Computed values

Formula  Space group  Functional  Remark  Energy barrier for dissociating gaseous CO on the surface from a machine learning force field (MLFF), with structures optimised by the same model [eV]
(110)-oriented FeCo₂Si surface  Fm-3m, no. 225  PET-MAD, on structures that it relaxed and DFT didn't  on (110), with the saddle 0.48 eV below the gas  0.00